Calculated properties

## Sn$_{2}$ZnNa$_{6}$ (C2/m), biaxially strained by -2.4% in the (010) plane
SCAN results
density of electronic states g(E) within roughly 0.2 eV on either side of the Fermi level: 0.053 states/eV per atom

## YTiO$_{3}$ (P3m1), 5 GPa
r²SCAN results
density of electronic states g(E) within roughly 0.2 eV on either side of the Fermi level: 0.339 states/eV per atom
spin polarization near the Fermi level: 100 %
largest on-site spin moment: 0.909 μB
lab value: YTiO3 (Pnma) at ambient pressure: ordered moment = 0.77 μB (powder, for Ti, low temperature, neutron diffraction)

## VTaTi$_{2}$Si$_{4}$ (Pmmm), -0.75% strain applied along the [010] axis
PBEsol results
density of electronic states g(E) within roughly 0.2 eV on either side of the Fermi level: 0.549 states/eV per atom
E$_{strain}$: 0.373 meV atom⁻¹
σ (uniaxial, tension positive): -1.233 GPa

## Ni$_{2}$CoPd (F$\bar{4}$3m)
LDA (VWN) results
density of electronic states g(E) within roughly 0.2 eV on either side of the Fermi level: 1.498 states/eV per atom
average Fermi velocity: 1.983 10⁵ m/s
spin polarization near the Fermi level: -72.91 %
largest on-site spin moment: 1.902 μB

## AuO$_{2}$F$_{6}$ (P$\bar{1}$), 3 GPa
r2SCAN+rVV10 results
remark: doubtful: the average over energy may be far from the value at the Fermi level itself, and can even change the other way
density of electronic states g(E) within roughly 0.2 eV on either side of the Fermi level: 0.721 states/eV per atom

## MnZn3 (P-6m2)
LDA results
remark: not the ground state
density of electronic states g(E) within roughly 0.2 eV on either side of the Fermi level: 0.590 states/eV per atom
average Fermi velocity: 3.039 10⁵ m/s
spin polarization near the Fermi level: 28.68 %
largest on-site spin moment: 1.297 μB
lab value: MnZn3 (α): ordered moment = 2.5 μB (for Mn, neutron diffraction)

## In$_{2}$PtLi (Fm$\bar{3}$m)
PBEsol results
density of electronic states g(E) within roughly 0.2 eV on either side of the Fermi level: 0.248 states/eV per atom
average Fermi velocity: 10.87 10⁵ m/s
orientationally averaged unscreened plasma frequency: 7.024 eV
ρ × λ (directional average): 11.72 10⁻¹⁶ Ω m²

## WC-type niobium nitride (P$\bar{6}$m2), +1% strain applied along the [0001] axis
LDA+SOC results
density of electronic states g(E) within roughly 0.2 eV on either side of the Fermi level: 0.116 states/eV per atom

## GaMn$_{5}$CrGe (Amm2)
PBEsol results
remark: doubtful
density of electronic states g(E) within roughly 0.2 eV on either side of the Fermi level: 0.999 states/eV per atom
spin polarization near the Fermi level: 27.39 %
largest on-site spin moment: 1.558 μB

## Nb$_{2}$CSi (Pmmn), 12 GPa
PBEsol results
density of electronic states g(E) within roughly 0.2 eV on either side of the Fermi level: 0.576 states/eV per atom

## SnZr$_{3}$Hf$_{4}$ (Pmm2), -1.5% [010] uniaxial strain, lateral dimensions fixed
PBEsol results
density of electronic states g(E) within roughly 0.2 eV on either side of the Fermi level: 0.878 states/eV per atom
E$_{strain}$: 2.867 meV atom⁻¹
σ (uniaxial, tension positive): -3.008 GPa

## Ni$_{3}$RuGeSi$_{3}$ (Pm)
PBE results
density of electronic states g(E) within roughly 0.2 eV on either side of the Fermi level: 0.241 states/eV per atom

## Ni3P (Pm-3m)
LDA results
density of electronic states g(E) within roughly 0.2 eV on either side of the Fermi level: 0.940 states/eV per atom
average Fermi velocity: 2.313 10⁵ m/s

## AgCu2Sn (F-43m)
LDA results
density of electronic states g(E) within roughly 0.2 eV on either side of the Fermi level: 0.209 states/eV per atom
average Fermi velocity: 12.57 10⁵ m/s

## NiPdCoMn (Pmmm), biaxially strained by +0.5% in the (001) plane
LDA results
density of electronic states g(E) within roughly 0.2 eV on either side of the Fermi level: 1.412 states/eV per atom
spin polarization near the Fermi level: -2.80 %
largest on-site spin moment: 2.923 μB

## Ru3Ni (Cmc21), -1% uniaxial strain along [001]
r2SCAN+rVV10 results
density of electronic states g(E) within roughly 0.2 eV on either side of the Fermi level: 1.024 states/eV per atom

## AgNiRu$_{2}$ (R$\bar{3}$m), fixed Ru$_{2}$NiCu cell
PBEsol results
density of electronic states g(E) within roughly 0.2 eV on either side of the Fermi level: 1.165 states/eV per atom
average Fermi velocity: 3.421 10⁵ m/s
orientationally averaged unscreened plasma frequency: 6.766 eV
in-plane Drude plasma frequency: 7.506 eV
free-carrier plasma energy in the c direction: 4.967 eV
ρ × λ (directional average): 5.503 10⁻¹⁶ Ω m²

## ZrN (Fm-3m), on the lattice of TiN
PBE results
density of electronic states g(E) within roughly 0.2 eV on either side of the Fermi level: 0.266 states/eV per atom
average Fermi velocity: 11.95 10⁵ m/s

## PtIrGe$_{2}$ (Pmc2$_{1}$), biaxially strained by -2.4% in the (010) plane
r²SCAN results
density of electronic states g(E) within roughly 0.2 eV on either side of the Fermi level: 0.146 states/eV per atom

## Ni3Ag3Al2 (Pmm2), +1% biaxial strain in the (001) plane
LDA results
density of electronic states g(E) within roughly 0.2 eV on either side of the Fermi level: 0.535 states/eV per atom
E$_{strain}$: 1.712 meV atom⁻¹
avg. in-plane stress (+ = tension): 2.006 GPa

## MnSnNBi (P3m1)
RPBE results
remark: not the ground state
density of electronic states g(E) within roughly 0.2 eV on either side of the Fermi level: 0.517 states/eV per atom
average Fermi velocity: 3.994 10⁵ m/s
spin polarization near the Fermi level: -2.63 %
largest on-site spin moment: 3.955 μB

## CdCu5 (P6/mmm)
SCAN results
density of electronic states g(E) within roughly 0.2 eV on either side of the Fermi level: 0.317 states/eV per atom

## CuZr (Pm-3m)
PBE results
density of electronic states g(E) within roughly 0.2 eV on either side of the Fermi level: 1.406 states/eV per atom
average Fermi velocity: 2.920 10⁵ m/s

## Cu$_{2}$AgPt (R3m), fixed NiAgCu$_{2}$ cell
PBEsol results
density of electronic states g(E) within roughly 0.2 eV on either side of the Fermi level: 0.311 states/eV per atom
average Fermi velocity: 9.360 10⁵ m/s
orientationally averaged unscreened plasma frequency: 7.634 eV
in-plane Drude plasma frequency: 8.084 eV
free-carrier plasma energy in the c direction: 6.643 eV
ρ × λ (directional average): 8.156 10⁻¹⁶ Ω m²